Si: the Si(001) surface with 1 As, 1 P and 3 H added, structure 3fa70d; PBEsol; E − E_initial -3.87 eV
SiC: 4H-SiC with 1 Al and 3 C added, and 3 Si removed, structure ab6eff; PBEsol; E − E_initial -1.35 eV
In2O3: In2O3 with 1 F and 2 H added, structure 25fe9a; r²SCAN; E − E_initial -0.51 eV
SiO2: α-quartz with 1 F and 2 H added, in charge state −1, structure 5166e2; PBEsol; E − E_initial -1.83 eV
HfO2: monoclinic HfO2 with 1 F and 2 H added, in charge state +1, structure 52a7c7; PBEsol; E − E_initial 0.11 eV
C: diamond with 1 C and 3 H added, in charge state +1, structure c84d30; PBEsol; E − E_initial -0.54 eV
AlN: AlN with 3 N, 1 Sc and 1 Si added, and 2 Al removed, in charge state +1, structure 88b534; PBEsol; E − E_initial -0.10 eV
Al2O3: α-Al2O3 with 1 F and 2 O added, in charge state −1, structure eea4b2; PBEsol; E − E_initial -0.11 eV